We ran r2SCAN on BaAgNiAl₅ in C2/m, no. 12 (+1.5% uniaxial deformation along [010]) and found that its lattice parameter a is 8.333 Å, its lattice constant b is 10.37 Å, its c is 8.341 Å, its density is 4.639 g/cm3, its avg. NN distance r_NN is 2.570 Å and its shortest Ni nearest-neighbour distance is 2.318 Å.

When NbV₂Si in Ama2, no. 40 is calculated with r2SCAN, the lattice parameter a is 4.881 Å, the lattice constant b is 6.807 Å, the c is 6.792 Å, the density is 6.560 g/cm3, the avg. NN distance r_NN is 2.444 Å and the shortest V nearest-neighbour distance is 2.335 Å.

When LaBrClI in P-1 is calculated with PBEsol, the lattice parameter a is 7.579 Å, the lattice constant b is 8.070 Å, the c is 8.956 Å, the density is 5.141 g/cm3 and the avg. NN distance r_NN is 3.032 Å.

When CaIn₂Sb in P4/mmm, no. 123 (under 1.5 GPa) is calculated with r2SCAN (remark: doubtful: the k-mesh, or the interpolation on it, may be too coarse), the lattice parameter a is 4.509 Å, the c is 5.135 Å, the avg. NN distance r_NN is 3.188 Å, the shortest In nearest-neighbour distance is 3.188 Å and the longest In bond length in the first coordination shell is 3.417 Å.

We ran r2SCAN on Pd₃Ag₂Sn in Cmmm, no. 65 and found that its lattice parameter a is 4.273 Å, its lattice constant b is 12.43 Å, its c is 3.732 Å, its density is 10.95 g/cm3 and its avg. NN distance r_NN is 2.764 Å.

When Ir₈Ni in I4/mmm, no. 139 (+1% equibiaxial strain in (110)) is calculated with r2SCAN, the lattice parameter a is 8.111 Å, the c is 3.863 Å, the density is 20.87 g/cm3, the avg. NN distance r_NN is 2.697 Å, the shortest Ir nearest-neighbour distance is 2.695 Å and the longest Ir bond length in the first coordination shell is 2.741 Å.

When Pd₄Cu₅ in Immm, no. 71 is calculated with PBEsol, the lattice parameter a is 2.709 Å, the lattice constant b is 8.053 Å, the c is 10.61 Å, the density is 10.67 g/cm3 and the avg. NN distance r_NN is 2.531 Å.

We ran HSE06 on Cd₄GeSiO₈ in P2/m, no. 10 (+2.4% equibiaxial strain in (010)) and found that its lattice parameter a is 5.596 Å, its lattice constant b is 2.932 Å, its c is 9.872 Å, its density is 6.954 g/cm3, its avg. NN distance r_NN is 2.001 Å and its shortest Si nearest-neighbour distance is 1.772 Å.